Simulation summary

Bi3SbS3Te3, free-standing 2D crystal, -2% in-plane biaxial strain
functional: HSE06@PBE
calculated minimum direct band gap: 1.634 eV